Simulation summary

compound	space group	method	result
SrHf(BO3)2	R-3	r2SCAN	EFG V$_{zz}$ (O) -5.58 ×10²¹ V/m²; η of the EFG at O 0.98; size of the O NMR quadrupolar coupling C$_Q$ 3.46 MHz; highest NQR transition frequency for O 0.918 MHz
CuNa$_2$O$_{12}$P$_4$	C2/c, no. 15	HSE06	calculated band gap 4.7 eV
CoTi2O5	C2/c	r²SCAN+U	total magnetic moment per atom 0.0 Bohr magnetons per atom
KPd$_2$Se$_3$	R$\bar{3}$m, no. 166	r²SCAN+rVV10	volume per atom 25 Å3/atom
Br$_5$ClK$_6$	C2/m, no. 12	r²SCAN with spin–orbit coupling	hole-band spin splitting 0.00 meV; spin-splitting coefficient α$_{VB}$ 0.00 eV Å; spin splitting of the conduction band 0.00 meV; coefficient α of the linear-in-k spin splitting in the conduction band 0.00 eV Å
RhPd5Sn2	Pbam	r2SCAN	small-sphere absorption in water over the 400–700 nm range 13 μm²/μm³; small-sphere absorption in water over the 700–1350 nm range 2.7 μm²/μm³
cubic Laves phase Al$_2$Lu	Fd$\bar{3}$m, no. 227	r2SCAN	occupation n_5d per Lu atom 2.3; occupied Lu 5d band center relative to the Fermi level -2.03 eV; occupation n_4f per Lu atom 14; occupied Lu 4f band center relative to the Fermi level -4.76 eV; occupation n_3p per Al atom 2.2; occupied Al 3p band center relative to the Fermi level -3.36 eV
B$_2$Li$_2$S$_5$	Cmcm, no. 63	r2SCAN	C$_{11}$ 50.6 GPa; C$_{12}$ 18.2 GPa; C$_{13}$ 15.0 GPa; C$_{22}$ 32.8 GPa; C$_{23}$ 3.4 GPa; C$_{33}$ 40.3 GPa